Compound; Space group; System; Theory; Remark; Enthalpy relative to the I4/mmm phase [meV atom⁻¹]
HgI; F-43m, #216; at 0.5 GPa; GGA-PBEsol; doubtful: it includes the strain energy of another functional's geometry; 349.5
KrF2; P42/mnm; at 4 GPa; optPBE-vdW; doubtful: it includes the strain energy of another functional's geometry; 36.73
BaPd₂As₂; C2/m, #12; at 3 GPa; r²SCAN; -; -22.66
MoCo₂Ti; P4/mmm, #123; at 10 GPa; PET-MAD-S 1.6 (machine-learned potential); -; 9.91